Computed values

- Al₂IrSc (#63): SevenNet-0 (machine-learned potential) minimum optical phonon frequency ω_min at the Γ point (imaginary modes negative) 57.46 cm^-1
- GeSb₂Zr₆ (#189): DFT-PBEsol minimum optical phonon frequency ω_min at the Γ point (imaginary modes negative) 88.47 cm^-1
- Ti3MoCu2 (P4/mmm): EAM (force field) (remark: doubtful: it relaxed to a cell whose proportions differ from the given one's by over 8%) minimum optical phonon frequency ω_min at the Γ point (imaginary modes negative) 113.1 cm^-1
- Sr3MgIn2 (P4/mmm): PET-OMat-S (machine-learned potential) (remark: doubtful: it relaxed to a cell whose proportions differ from the given one's by over 8%) minimum optical phonon frequency ω_min at the Γ point (imaginary modes negative) 51.10 cm^-1
- AgAl₃Fe₂ (#123): DFT-PBEsol minimum optical phonon frequency ω_min at the Γ point (imaginary modes negative) 82.23 cm^-1
- Al₂AsInP₂ (#8): PET-OMat-S (machine-learned potential) minimum optical phonon frequency ω_min at the Γ point (imaginary modes negative) 79.05 cm^-1
- AuFeZn (#129): DFT-PBEsol minimum optical phonon frequency ω_min at the Γ point (imaginary modes negative) 56.30 cm^-1
- AgAlCu (#107): MACE-MPA-0 (machine-learned potential) minimum optical phonon frequency ω_min at the Γ point (imaginary modes negative) 123.8 cm^-1
- InAlTe2 (R3m): DFT-PBEsol minimum optical phonon frequency ω_min at the Γ point (imaginary modes negative) 62.85 cm^-1
- LaNRh₂Si₂ (#139): DFT-PBEsol minimum optical phonon frequency ω_min at the Γ point (imaginary modes negative) 106.3 cm^-1
- Mn₆PdRh₅ (#65): DFT-PBEsol minimum optical phonon frequency ω_min at the Γ point (imaginary modes negative) 106.0 cm^-1
- Al₆CuNiPt₂ (#156): MACE-MPA-0 (machine-learned potential) minimum optical phonon frequency ω_min at the Γ point (imaginary modes negative) 69.14 cm^-1